DFT results

Q: What does r²SCAN on r²SCAN+rVV10 geometries give for a freestanding (001)-oriented Hf₀.₅Zr₀.₅O₂ thin film 6 cation layers thick, cut from the ferroelectric orthorhombic Pca2_1 phase (polar axis c, Hf and Zr in alternate planes, 1×2 cell, with 2 × (OH⁻ added on the positive face and H⁺ added on the negative face), doped with 2 N for O and 1 O vacancy per 53 Å² cell, dopants in the outermost cation layer at the polarization's negative face) (remark: not checked against measurements; includes a lasting rearrangement of the host)?
A: The energy of solution of nitrogen from NH₃, releasing H₂O is 1.980 eV per N.

Q: What does PBEsol on r²SCAN+rVV10 geometries give for a free-standing (001) film of 6 cation layers cut from monoclinic (P21/c) HfO2 (2×1 cell, bare, doped with 2 N for O and 1 O vacancy per 53 Å² cell, dopants in the outermost cation layer) (remark: not checked against measurements)?
A: The energy of solution of nitrogen from NH₃, releasing H₂O is 2.316 eV per N and the change in vacuum-level offset upon doping (face nearer the dopants minus far face) is -0.09 eV.